Simulation summary

With DFT-r2SCAN, we obtain for Sr2Si3O8 (space group P21/c) a hole self-trapping energy of 1.29 eV, a depth of the self-trapped hole's level of 2.87 eV and a depth of the level of a hole self-trapped on O of 2.87 eV.

Calculations on (NH4)3Zn5In2F15 (space group C2) with DFT-r2SCAN yield a hole self-trapping energy of 1.37 eV and a depth of the self-trapped hole's level of 2.96 eV.

Calculations on α-cristobalite SiO2 (space group #92) with DFT-r2SCAN yield a hole self-trapping energy of 0.54 eV and a depth of the self-trapped hole's level of 1.87 eV.

With DFT-r2SCAN, we obtain for Sr5MgAl2B6O18 (space group #148) a hole self-trapping energy of 1.24 eV and a depth of the self-trapped hole's level of 2.68 eV.

Calculations on TaBiCaSrO6 (space group #146) with DFT-r2SCAN yield a hole self-trapping energy of 0.90 eV and a depth of the self-trapped hole's level of 1.89 eV.

Calculations on GaVO4 (space group Cmcm) with DFT-r2SCAN yield a hole self-trapping energy of 0.16 eV and a depth of the self-trapped hole's level of 0.94 eV.

Calculations on Na2Si25C24H15I (space group #1) with r2SCAN+rVV10 yield a hole self-trapping energy of 0.99 eV and a depth of the self-trapped hole's level of 2.05 eV.

Calculations on K5CsB12O20Br2 (space group #6) with DFT-r2SCAN yield a hole self-trapping energy of 0.41 eV and a depth of the self-trapped hole's level of 1.31 eV.